| Crystal | Symmetry | System | Theory | Remark | Result | lab value |
|---|---|---|---|---|---|---|
| pseudobrookite MgO5Ti2 | - | (0 0 1) surface, film thickness 10.0 Å | DFT-PBEsol | - | average nearest-neighbour interatomic distance 1.840 Å; extent of the slab's atomic coordinates along the surface normal 8.956 Å; shortest interatomic distance 1.676 Å | - |
| Ge3N8Si3 | P-6, no. 174 | O substitutional on N (next to 3 Ge), 1 in every 16 substituted | DFT-PBEsol | doubtful | net spin magnetisation per cell 0.333 μB; largest on-site spin moment 0.025 μB | - |
| SiC | R3m | under +2% of biaxial strain in the (111) plane | PBE0@PBE | - | theoretical largest energy gap near the Fermi level 2.754 eV; theoretical HOMO-LUMO energy gap ΔEHL 2.754 eV | unstrained SiC (α, P63mc): band gap = 3.0 eV (300 K) |
| Cd2HgSeTe2 | P3m1, no. 156 | - | DFT-PBEsol | - | frequency of the lowest Γ-point optical mode (negative values denote imaginary frequencies) 22.36 cm^-1 | - |
| Hf2ZrTiO8 | P-42m | N substituting for O (4-fold site), 1 in 16 | DFT-PBE | - | net spin magnetisation per cell 1 μB; largest on-site spin moment 0.345 μB | - |
| YSc3InN5 | Imm2 | neutral Sc vacancy (site 3 of 3), 30-atom cell, from the pure elements | SevenNet-l3i5+D3(BJ) (machine-learned potential) | - | formation enthalpy 7.47 eV | - |
| FePd | R-3m, no. 166 | (11-20) surface, film thickness 8.0 Å | DFT-PBEsol | - | specific surface energy 2.03 J/m^2 | - |
| CaSi2 | - | (11-20) film, with a thickness of about 12 Å | DFT-PBE | - | workfunction 3.86 eV | - |
| Al2InLuO6 | R3, no. 146 | - | DFT (r2SCAN) | doubtful: it includes the strain energy of another functional's geometry | ΔE_mix vs. R3c InAlO3 and R3c LuAlO3 12.15 meV/atom | - |
| N2NbTi | I41/amd, no. 141 | neutral N vacancy, 32-atom simulation cell, with respect to the elemental phases | DFT-PBEsol | - | formation enthalpy 2.25 eV | - |
| Lu4OS5 | C2, no. 5 | - | DFT-PBEsol | - | theoretical largest energy gap near the Fermi level 2.184 eV; theoretical HOMO-LUMO energy gap ΔEHL 2.184 eV | - |
| LiS2Sb | P21/m, no. 11 | - | hybrid DFT (HSE06) | - | theoretical bandgap energy 0.55 eV | - |
| GeS4Sn | P2/m, no. 10 | - | optB88-vdW | doubtful | hole eff. mass (directional harmonic avg.) 0.883 m_0 | - |
| CaZnBiF | P4/nmm | (100) surface, 8.4 Å film | DFT (LDA) | - | E_vac − E_VBM 2.92 eV | - |
| BrC2Y3 | P-3m1, no. 164 | - | PET-OMat-S (machine-learned potential) | - | atomic volume 19.8 A^3/atom | - |
| InAl2As3 | P3m1 | Sn substituting for Al (site 1 of 2), under -1% of biaxial strain in the (0001) plane ({111} on the underlying cubic axes), 1 in 8 | PET-OMat-S+D3(BJ) (machine-learned potential) | - | substitution energy 1.13 eV | - |